First-principles data

Q: What does r2SCAN give for Ca at the Sc position (CaSc) in ordered Sc0.125Al0.875N (#8) (alloy with an ordered atomic arrangement)?
A: The distance between Ca and its nearest neighbor N in the 0 charge state is 2.17 Å and the magnitude of the Ca displacement from its lattice site for defect charge 0 is 0.12 Å.